DFT results

Au2CuSn [R3m, #160]
functional: r2SCAN+D3(BJ)-ATM
average DOS within approximately ±0.2 eV of the Fermi level: 0.319 states/eV per atom
mean Fermi speed: 10.55 10⁵ m/s

W2IrRh [Cmmm, #65]
functional: BEEF-vdW
average DOS within approximately ±0.2 eV of the Fermi level: 0.493 states/eV per atom
intraband plasma frequency ω_p (isotropic average): 7.037 eV
⟨ρλ⟩ (orientational average): 8.023 10⁻¹⁶ Ω m²

BaCdCu2Zn [I-4m2, #119], lattice fixed to that of BaCdAu2Zn
functional: r²SCAN
average DOS within approximately ±0.2 eV of the Fermi level: 0.453 states/eV per atom

Ir2CoAl3 [P4/mmm]
functional: r2SCAN+SOC
average DOS within approximately ±0.2 eV of the Fermi level: 0.176 states/eV per atom
largest single-site spin moment (m_max): 0.684 μ_B
magnitude of the largest atomic orbital magnetic moment: 0.020 μ_B

Al3TiRh4 [P4/mmm, #123], lattice fixed to that of Mg3TiRh4
functional: r2SCAN+D3(BJ)-ATM
average DOS within approximately ±0.2 eV of the Fermi level: 0.551 states/eV per atom

BaIrGe [P4/nmm, #129], under biaxial strain of +3% in the (001) plane, other dimensions fixed
functional: GGA-PBEsol
average DOS within approximately ±0.2 eV of the Fermi level: 0.771 states/eV per atom
E(ε) − E(0): 22.13 meV per atom
average in-plane normal stress (+ tensile, − compressive): 4.048 GPa

In3NAs2 [P3m1], +1% biaxial strain in the (10-10) plane
functional: SCAN
average DOS within approximately ±0.2 eV of the Fermi level: 0.115 states/eV per atom

HfTaGaC [P-3m1], +1% biaxial strain in the (11-20) plane
functional: r²SCAN
average DOS within approximately ±0.2 eV of the Fermi level: 0.278 states/eV per atom
E(ε) − E(0): 3.359 meV per atom
average in-plane normal stress (+ tensile, − compressive): 3.570 GPa

AgLaZnIn2 [I-4m2, #119]
functional: r²SCAN
average DOS within approximately ±0.2 eV of the Fermi level: 0.399 states/eV per atom
intraband plasma frequency ω_p (isotropic average): 5.141 eV
bare in-plane plasma frequency ω_p,ab: 4.902 eV
Drude plasma energy ħω_p along the c axis: 5.587 eV
⟨ρλ⟩ (orientational average): 15.56 10⁻¹⁶ Ω m²
in-plane ρ_0 × λ (⊥ c): 17.10 10⁻¹⁶ Ω m²

V2Pt3 [I4/mmm, #139]
functional: WC
average DOS within approximately ±0.2 eV of the Fermi level: 0.709 states/eV per atom

ZrAgPdAl [F-43m, #216]
functional: HSE
average DOS within approximately ±0.2 eV of the Fermi level: 0.305 states/eV per atom
mean Fermi speed: 5.878 10⁵ m/s

MnFe2Al3 [P4/mmm, #123], pressure: 12 GPa
functional: WC
average DOS within approximately ±0.2 eV of the Fermi level: 0.901 states/eV per atom
near-E_F spin polarization: -69.52 %
largest single-site spin moment (m_max): 1.971 μ_B